the aqueous cleavage of the P-O bond of PO(OH)2-OPO(OH)2 (a cluster model of phosphosilicate glass) by OH⁻, 3 further explicit waters, etchant at 1 mol/L, dissociative path by ωB97M-V/C-PCM//B3LYP-D4 (remark: this method missed its lab check) => ΔG‡ at 25 °C (maximum rise in G from the reactants or any prior minimum) 103.6 kJ/mol, log10 of the Eyring rate constant per bond (s⁻¹) at 25 °C and 1 M etchant -5.4
reaction AlH(CH3)2* → Al(CH3)2* + H* on Al-terminated θ-CuAl2(001) precovered with 2.2 acac per nm², 1.83 nm² cell, acac: acetylacetonate by r2SCAN+rVV10//rev-vdW-DF2 (remark: the same calculation in rev-vdW-DF2 missed its lab check on clean surfaces' barriers; the surface itself rearranges; the layer rearranges into a lower form than its reference; the layer has a lower arrangement that the search missed; counts from the reactant's rearranged layer) => activation energy from the adsorbed reactant 0.45 eV
first transition state in the aqueous cleavage of the Si-H bond of Si(OSiH3)3-H (a cluster model of silicon's native oxide) by water (helped by ethylenediamine), 3 further explicit waters, etchant at 1 mol/L, associative path; at this point: Si-O forms and H transfer by ωB97M-V/SMD//B3LYP-D4 => WBI of the Si–H bond to the leaving group 0.82, net atomic charge of the silicon centre from intrinsic atomic orbitals 1.61 e, IAO partial charge of the leaving hydrogen atom -0.23 e, Wiberg bond index of the forming Si–O bond 0.38
BP [F-43m], Frank partial of vacancy type, Burgers vector 1/3⟨111⟩, line along ⟨110⟩, fault plane (111), core structure: 5/7 ring, with every atom fourfold, dipole array with cores 13 Å apart by dielectric-dependent r2SCAN hybrid on r2SCAN geometries (remark: the same calculation in r2SCAN missed its lab check; the cell has little or no gap, so it may not be converged; an electronic state is unsure; the structures' cores lie at unlike spacings) => E$_{core}$ − E$_{core}$(lowest structure in r2SCAN), B/P core average 0.377 eV/Å
Si vacancy near the interface of SiO2 on Si(001) under 1.5% biaxial compression, 7.7 Å deep on the Si side of interface 1, 4 Si bonds at the site by HSE06 hybrid DFT (remark: one site in one model; this method missed its lab check) => A$_{iso}$(29Si) of the atom with the highest spin population, q = -1 -190.0 MHz
W [Im-3m], free-standing 2.92 nm thick (110) film, 13 atomic layers, 300 K, current along [1-1-1] by PBEsol + non-self-consistent spin-orbit coupling on rescaled r2SCAN geometries (remark: not checked against measurements) => width-normalized ballistic conductance 35.5 G₀/nm, Sharvin conductance per unit cross section G$_{Sh}$/A 0.947 ×10¹⁵ S/m², conductance per unit cross section relative to bulk in the ballistic limit 1.09, electrical conductivity normalized to the bulk value for the same constant relaxation time 0.929
monoclinic (P21/c) HfO2 with La on 9.38% of the cation sites and P on 9.38% of the cation sites, stress-free, one quasi-random Hf26La3P3O64 cell by r2SCAN+rVV10 => effective coordination number around O 2.7, d$_{mean}$(O), bond length 2.013 Å
amorphous Ga-Zn oxide (Ga:Zn = 5:1), O atom (bonded to 1 Ga and 2 Zn; 3.15 Å from the defect) at an O vacancy holding two H (charge +2; as one H on metal and a hydroxyl; the missing O was bonded to 3 Ga; nearest metals Ga at 1.8 Å, Ga at 1.9 Å, Ga at 2.2 Å, Ga at 3.4 Å and Ga at 3.7 Å) by LAK on r2SCAN geometries (remark: such values missed their lab check; a learned potential made the glass) => ¹⁷O quadrupole coupling C_Q (eQV_zz/h) 4.43 MHz